Calculated properties

When electrons in SrAgP [P63/mmc] is calculated with HSE06 with spin–orbit coupling, the 300 K Seebeck coefficient when doped to 1e+18 carriers per cubic centimeter is -518 μV/K, the 300 K Seebeck coefficient when doped to 1e+19 carriers per cubic centimeter is -350 μV/K, the 300 K Seebeck coefficient when doped to 1e+20 carriers per cubic centimeter is -221 μV/K and the 300 K Seebeck coefficient when doped to 1e+21 carriers per cubic centimeter is -93 μV/K.